LAK on r²SCAN geometries gives an In atom (bonded to 5 O; 3.46 Å from the defect) at interstitial H (charge +1; as a hydroxyl; nearest metals Zn at 2.6 Å, Zn at 2.6 Å, Zn at 2.7 Å, In at 2.9 Å and Ga at 3.1 Å) in amorphous InGaZnO4 (cooled at 270 K/ps) (remark: such values missed their lab check, which had only other elements; a learned potential made the glass) a quadrupole coupling C_Q of ¹¹⁵In of 233 MHz.